DFT results

According to B3PW91, Ca2Si3O8 (C2/m, #12) ((001)-plane biaxial strain: -0.5%) has a calculated band gap of 6.66 eV. According to r²SCAN, pyrochlore Lu2V2O7 (at p = 6 GPa) has a calculated band gap of 0.00 eV. At the PBE0 level, BaBe2ZnB2O6F2 (P-3, #147) (at p = 4 GPa) shows a calculated band gap of 8.20 eV. According to HSE, chalcopyrite CdSnP2 (I-42d) (-1.5% biaxial strain in the (001) plane) has a calculated band gap of 1.31 eV. Experimentally, unstrained CdSnP2 (chalcopyrite, I-42d) has a band gap of 1.17 eV. According to DD-r2SCANH, MgCu2SiSSe3 (Cm, #8) ((001)-plane biaxial strain: -1.6%) has a calculated band gap of 2.51 eV. According to optB88-vdW, Ir4Pt6Ni2CuAu3 (P1, #1) (at p = 6 GPa) has a calculated band gap of 0.00 eV. At the HISS level, ScRhSnAl4 (P4/mmm, #123) ((100)-plane biaxial strain: -1%) shows a calculated band gap of 0.00 eV. At the HSE level, Ca8BiPTe4Br2 (C222, #21) shows a calculated band gap of 1.41 eV.